Q: What does r²SCAN+rVV10//rev-vdW-DF2 give for the dissociation step Al(CH3)(a) → Al(a) + CH3(a) on molybdenum (111) (remark: this method puts whole depositions too far uphill)?
A: The ΔE_r (each adsorbed species calculated separately) is -0.26 eV.